Formula & Theory & Remark & Adatom energy at the step bottom relative to the terrace [eV] \\
\hline
Pt/Hf(0001) (single adatom, B step, triangular microfacet) & RPBE & the program warned about an electronic state & -0.221 \\